[r2SCAN with half a core hole] amorphous In-Ga mixed oxide with a molar In-to-Ga ratio of 1:2, O atom (neighbours Ga at 1.87 Å (which has 4 O), In at 2.06 Å (7 O), In at 2.18 Å (6 O); 3.84 Å from the defect) at an O vacancy (charge 0; the missing O was bonded to 1 In and 2 Ga; nearest metals Ga at 1.5 Å, In at 1.5 Å, Ga at 2.5 Å, Ga at 3.3 Å and In at 3.4 Å) (remark: such values missed their lab check; a learned potential made the glass): ΔE_onset (O K-edge XAS, relative to the same atom without the defect) = -0.29 eV, defect-induced shift of the same atom's O K-edge absorption centroid = -0.08 eV
[LAK with a full core hole on r2SCAN geometries] amorphous Ga-Zn mixed oxide with a molar Ga-to-Zn ratio of 5:1, O atom (neighbours Ga at 1.91 Å (which has 5 O), Zn at 1.92 Å (5 O), Ga at 2.07 Å (5 O), Zn at 2.13 Å (5 O); 3.68 Å from the defect) at an O vacancy (charge 0; the missing O was bonded to 3 Ga; nearest metals Ga at 1.6 Å, Ga at 1.7 Å, Ga at 2.1 Å, Zn at 2.8 Å and Ga at 3.0 Å) (remark: such values missed their lab check; a learned potential made the glass): ΔE_onset (O K-edge XAS, relative to the same atom without the defect) = 0.02 eV, defect-induced shift of the same atom's O K-edge absorption centroid = 0.34 eV
[r2SCAN with a full core hole] In-Ga-Zn oxide (amorphous, 2:1:2 metal atomic ratio), O atom (neighbours Zn at 1.97 Å (which has 4 O), In at 2.05 Å (4 O), In at 2.17 Å (6 O), Zn at 2.44 Å (5 O); 2.22 Å from the defect) at an O vacancy (charge +2; the missing O was bonded to 2 In, 1 Ga and 1 Zn; nearest metals Zn at 2.0 Å, Ga at 2.5 Å, In at 2.6 Å, In at 2.7 Å and Ga at 2.8 Å) (remark: such values missed their lab check; a learned potential made the glass): ΔE_onset (O K-edge XAS, relative to the same atom without the defect) = -0.30 eV, defect-induced shift of the same atom's O K-edge absorption centroid = -0.44 eV
[r2SCAN with half a core hole] amorphous Ga-Zn oxide (Ga:Zn = 2:1), O atom (neighbours Ga at 1.86 Å (which has 4 O), Zn at 2.01 Å (4 O), Zn at 2.06 Å (4 O), Zn at 2.15 Å (4 O); 2.42 Å from the defect) at an O vacancy (charge +2; the missing O was bonded to 2 Ga and 1 Zn; nearest metals Zn at 1.9 Å, Ga at 2.5 Å, Ga at 2.8 Å, Ga at 2.8 Å and Ga at 3.2 Å) (remark: such values missed their lab check; a learned potential made the glass): ΔE_onset (O K-edge XAS, relative to the same atom without the defect) = 0.03 eV, defect-induced shift of the same atom's O K-edge absorption centroid = -0.46 eV
[r2SCAN with a full core hole] In-Ga-Zn oxide (amorphous, 10:1:1 metal atomic ratio), O atom (neighbours In at 2.14 Å (which has 5 O), In at 2.15 Å (5 O), In at 2.26 Å (6 O), In at 2.40 Å (5 O); 2.37 Å from the defect) at an O vacancy (charge +2; the missing O was bonded to 4 In; nearest metals In at 2.1 Å, In at 2.2 Å, In at 2.5 Å, In at 2.6 Å and Zn at 3.4 Å) (remark: such values missed their lab check; a learned potential made the glass): ΔE_onset (O K-edge XAS, relative to the same atom without the defect) = -0.47 eV, defect-induced shift of the same atom's O K-edge absorption centroid = -0.14 eV
[r2SCAN with half a core hole] amorphous In-Zn oxide (In:Zn = 1:5), O atom (neighbours Zn at 2.02 Å (which has 3 O), Zn at 2.05 Å (4 O), Zn at 2.08 Å (4 O), Zn at 2.11 Å (4 O), Zn at 2.17 Å (4 O); 2.75 Å from the defect) at an O vacancy (charge 0; the missing O was bonded to 4 Zn; nearest metals Zn at 1.7 Å, Zn at 1.8 Å, Zn at 1.9 Å, Zn at 2.1 Å and Zn at 3.2 Å) (remark: such values missed their lab check; a learned potential made the glass; it may ionize in a larger cell): ΔE_onset (O K-edge XAS, relative to the same atom without the defect) = -0.58 eV, defect-induced shift of the same atom's O K-edge absorption centroid = -0.19 eV
[LAK with a full core hole on r2SCAN geometries] In-Ga-Zn oxide (amorphous, 3:1:1 metal atomic ratio), O atom (neighbours Ga at 1.88 Å (which has 3 O), In at 2.07 Å (5 O), In at 2.10 Å (6 O); 2.94 Å from the defect) at an O vacancy (charge 0; the missing O was bonded to 2 In, 1 Ga and 1 Zn; nearest metals Ga at 1.4 Å, In at 2.0 Å, In at 2.2 Å, Zn at 2.6 Å and Ga at 3.2 Å) (remark: such values missed their lab check; a learned potential made the glass; it may ionize in a larger cell): ΔE_onset (O K-edge XAS, relative to the same atom without the defect) = -0.67 eV, defect-induced shift of the same atom's O K-edge absorption centroid = 0.16 eV
[r2SCAN with a full core hole] low-density a-InGaZnO₄ (ρ = 4.75 g/cm³), O atom (of a hydroxyl; neighbours Ga at 1.87 Å (which has 4 O), Ga at 1.90 Å (4 O); H at 1.000 Å; 1.0 Å from the defect) at interstitial H (charge +1; as a hydroxyl; nearest metals Ga at 2.5 Å, Ga at 2.5 Å, Zn at 2.6 Å, In at 2.9 Å and In at 3.2 Å) (remark: such values missed their lab check; a learned potential made the glass; the structure isn't a minimum in HSE06): ΔE_onset (O K-edge XAS, relative to the same atom without the defect) = 1.91 eV, defect-induced shift of the same atom's O K-edge absorption centroid = 1.28 eV
[LAK with a full core hole on r2SCAN geometries] amorphous In-Zn mixed oxide with a molar In-to-Zn ratio of 1:1, O atom (neighbours Zn at 1.90 Å (which has 4 O), Zn at 1.97 Å (4 O), Zn at 2.01 Å (4 O), In at 2.07 Å (5 O); 2.3 Å from the defect) at an O vacancy (charge +2; the missing O was bonded to 2 In and 2 Zn; nearest metals In at 2.2 Å, Zn at 2.3 Å, Zn at 2.5 Å, In at 2.7 Å and Zn at 2.9 Å) (remark: such values missed their lab check; a learned potential made the glass; includes a lasting rearrangement of the glass): ΔE_onset (O K-edge XAS, relative to the same atom without the defect) = 0.37 eV, defect-induced shift of the same atom's O K-edge absorption centroid = -0.07 eV
[r2SCAN with half a core hole] amorphous Ga-Zn mixed oxide with a molar Ga-to-Zn ratio of 1:5, O atom (of a hydroxyl; neighbours Zn at 2.00 Å (which has 4 O), Zn at 2.11 Å (4 O), Zn at 2.14 Å (4 O); H at 0.972 Å; 0.97 Å from the defect) at interstitial H (charge +1; as a hydroxyl; nearest metals Zn at 2.4 Å, Zn at 2.5 Å, Zn at 2.5 Å, Zn at 2.6 Å and Zn at 2.6 Å) (remark: such values missed their lab check; a learned potential made the glass): ΔE_onset (O K-edge XAS, relative to the same atom without the defect) = 1.98 eV, defect-induced shift of the same atom's O K-edge absorption centroid = 1.27 eV
[r2SCAN with half a core hole] amorphous-phase Ga₂O₃, O atom (neighbours Ga at 1.83 Å (which has 4 O), Ga at 1.92 Å (4 O), Ga at 1.98 Å (5 O); 1.82 Å from the defect) at an O vacancy (charge +2; the missing O was bonded to 3 Ga; nearest metals Ga at 2.0 Å, Ga at 2.2 Å, Ga at 2.6 Å, Ga at 3.1 Å and Ga at 3.4 Å) (remark: such values missed their lab check; a learned potential made the glass): ΔE_onset (O K-edge XAS, relative to the same atom without the defect) = -0.04 eV, defect-induced shift of the same atom's O K-edge absorption centroid = -0.08 eV
[r2SCAN with a full core hole] amorphous In-Ga mixed oxide with a molar In-to-Ga ratio of 2:1, O atom (of a hydroxyl; neighbours In at 2.13 Å (which has 5 O), In at 2.14 Å (6 O); H at 0.977 Å; 0.98 Å from the defect) at interstitial H (charge +1; as a hydroxyl; nearest metals In at 2.6 Å, In at 2.8 Å, In at 2.8 Å, Ga at 3.3 Å and In at 3.6 Å) (remark: such values missed their lab check; a learned potential made the glass): ΔE_onset (O K-edge XAS, relative to the same atom without the defect) = 1.31 eV, defect-induced shift of the same atom's O K-edge absorption centroid = 0.92 eV
[r2SCAN with half a core hole] In-Ga-Zn oxide (amorphous, 2:3:1 metal atomic ratio), O atom (neighbours Ga at 1.79 Å (which has 4 O), In at 2.09 Å (6 O); 3.47 Å from the defect) at an O vacancy (charge +2; the missing O was bonded to 1 In, 1 Ga and 1 Zn; nearest metals In at 2.8 Å, Zn at 2.9 Å, Ga at 3.1 Å, In at 3.3 Å and Ga at 3.5 Å) (remark: such values missed their lab check; a learned potential made the glass; includes a lasting rearrangement of the glass): ΔE_onset (O K-edge XAS, relative to the same atom without the defect) = 0.07 eV, defect-induced shift of the same atom's O K-edge absorption centroid = 0.18 eV
[r2SCAN with a full core hole] amorphous In-Ga-Zn oxide (In:Ga:Zn = 3:2:1), O atom (of a hydroxyl; neighbours Ga at 2.05 Å (which has 6 O), In at 2.26 Å (5 O), In at 2.54 Å (5 O); H at 0.984 Å; 0.98 Å from the defect) at interstitial H (charge +1; as a hydroxyl; nearest metals Ga at 2.4 Å, In at 2.6 Å, Zn at 2.6 Å, Ga at 2.8 Å and In at 3.1 Å) (remark: such values missed their lab check; a learned potential made the glass): ΔE_onset (O K-edge XAS, relative to the same atom without the defect) = 1.72 eV, defect-induced shift of the same atom's O K-edge absorption centroid = 0.76 eV
[LAK with a full core hole on r2SCAN geometries] amorphous In-Ga oxide (In:Ga = 1:1), O atom (neighbours Ga at 1.84 Å (which has 4 O), Ga at 1.86 Å (4 O), In at 2.16 Å (5 O); 3.61 Å from the defect) at an O vacancy (charge +2; the missing O was bonded to 1 In and 2 Ga; nearest metals Ga at 1.8 Å, In at 1.9 Å, Ga at 2.9 Å, Ga at 3.2 Å and In at 3.7 Å) (remark: such values missed their lab check; a learned potential made the glass): ΔE_onset (O K-edge XAS, relative to the same atom without the defect) = 0.60 eV, defect-induced shift of the same atom's O K-edge absorption centroid = -0.15 eV
[LAK with a full core hole on r2SCAN geometries] In-Ga-Zn oxide (amorphous, 2:1:3 metal atomic ratio), O atom (neighbours In at 2.16 Å (which has 6 O), In at 2.17 Å (6 O), In at 2.19 Å (5 O), In at 2.20 Å (5 O); 2.98 Å from the defect) at an O vacancy (charge +2; the missing O was bonded to 2 In and 2 Zn; nearest metals In at 2.3 Å, In at 2.6 Å, Zn at 2.7 Å, Zn at 3.0 Å and Zn at 3.1 Å) (remark: such values missed their lab check; a learned potential made the glass): ΔE_onset (O K-edge XAS, relative to the same atom without the defect) = -0.27 eV, defect-induced shift of the same atom's O K-edge absorption centroid = 0.02 eV
[r2SCAN with half a core hole] amorphous In-Ga-Zn oxide (In:Ga:Zn = 5:1:6), O atom (neighbours Ga at 1.85 Å (which has 4 O), Zn at 2.10 Å (4 O), Zn at 2.11 Å (4 O), In at 2.48 Å (6 O); 1.64 Å from the defect) at an O vacancy (charge +2; the missing O was bonded to 1 In, 1 Ga and 2 Zn; nearest metals Zn at 1.9 Å, Zn at 2.2 Å, Ga at 2.4 Å, In at 2.6 Å and Zn at 3.1 Å) (remark: such values missed their lab check; a learned potential made the glass): ΔE_onset (O K-edge XAS, relative to the same atom without the defect) = -0.49 eV, defect-induced shift of the same atom's O K-edge absorption centroid = -0.45 eV
[r2SCAN with half a core hole] In-Ga-Zn oxide (amorphous, 4:1:1 metal atomic ratio), O atom (of a hydroxyl; neighbours Ga at 1.98 Å (which has 4 O), Zn at 2.05 Å (4 O), In at 2.23 Å (6 O); H at 1.023 Å; 1.02 Å from the defect) at interstitial H (charge +1; as a hydroxyl; nearest metals Zn at 2.4 Å, Ga at 2.5 Å, In at 2.6 Å, In at 2.8 Å and In at 2.9 Å) (remark: such values missed their lab check; a learned potential made the glass): ΔE_onset (O K-edge XAS, relative to the same atom without the defect) = 1.95 eV, defect-induced shift of the same atom's O K-edge absorption centroid = 1.58 eV
[LAK with a full core hole on r2SCAN geometries] amorphous In-Zn oxide (In:Zn = 1:3), O atom (of a hydroxyl; neighbours Zn at 2.06 Å (which has 4 O), Zn at 2.07 Å (4 O), In at 2.18 Å (6 O); H at 0.979 Å; 0.98 Å from the defect) at interstitial H (charge +1; as a hydroxyl; nearest metals Zn at 2.3 Å, Zn at 2.5 Å, Zn at 2.5 Å, Zn at 2.5 Å and In at 2.6 Å) (remark: such values missed their lab check; a learned potential made the glass): ΔE_onset (O K-edge XAS, relative to the same atom without the defect) = 2.34 eV, defect-induced shift of the same atom's O K-edge absorption centroid = 0.80 eV
[LAK with a full core hole on r2SCAN geometries] In-Ga-Zn oxide (amorphous, 1:4:1 metal atomic ratio), O atom (of a hydroxyl; neighbours Ga at 1.93 Å (which has 4 O), Ga at 1.98 Å (5 O); H at 1.003 Å; 1.0 Å from the defect) at interstitial H (charge +1; as a hydroxyl; nearest metals Ga at 2.3 Å, Ga at 2.4 Å, Ga at 2.7 Å, Ga at 3.0 Å and Ga at 3.0 Å) (remark: such values missed their lab check; a learned potential made the glass): ΔE_onset (O K-edge XAS, relative to the same atom without the defect) = 1.69 eV, defect-induced shift of the same atom's O K-edge absorption centroid = 0.91 eV
[LAK with a full core hole on r2SCAN geometries] amorphous In-Zn mixed oxide with a molar In-to-Zn ratio of 1:2, O atom (of a hydroxyl; neighbours Zn at 2.07 Å (which has 5 O), Zn at 2.13 Å (4 O), In at 2.36 Å (6 O); H at 0.968 Å; 0.97 Å from the defect) at interstitial H (charge +1; as a hydroxyl; nearest metals Zn at 2.5 Å, Zn at 2.5 Å, Zn at 2.7 Å, Zn at 2.7 Å and In at 2.8 Å) (remark: such values missed their lab check; a learned potential made the glass): ΔE_onset (O K-edge XAS, relative to the same atom without the defect) = 1.79 eV, defect-induced shift of the same atom's O K-edge absorption centroid = 1.07 eV
[r2SCAN with half a core hole] amorphous In-Zn mixed oxide with a molar In-to-Zn ratio of 2:1, O atom (of a hydroxyl; neighbours In at 2.19 Å (which has 6 O), In at 2.23 Å (5 O), In at 2.23 Å (5 O); H at 0.986 Å; 0.99 Å from the defect) at interstitial H (charge +1; as a hydroxyl; nearest metals Zn at 2.3 Å, In at 2.6 Å, In at 2.7 Å, In at 2.7 Å and In at 2.8 Å) (remark: such values missed their lab check; a learned potential made the glass; the structure isn't a minimum in HSE06): ΔE_onset (O K-edge XAS, relative to the same atom without the defect) = 1.85 eV, defect-induced shift of the same atom's O K-edge absorption centroid = 1.39 eV